First-principles data

| crystal | symmetry | method | polaron mass for holes [mₑ] |
|---|---|---|---|
| Ca$_3$SiO | Imma, #74 | r²SCAN | 0.16 |